Simulation summary

formula, space group, system, functional, remark, formation energy [eV per atom]
In5P3As2, C2, -, GGA-PBEsol, -, -0.20
PtCoSi, F-43m, -, TM, -, -0.52
ordered Ta0.5Nb0.5B2, Pmmm, periodic 1/1 multilayer, HSE06, doubtful: it includes the strain energy of another functional's geometry, -0.77
BeMg3O4, I-42m, -, GGA-PBEsol, -, -2.61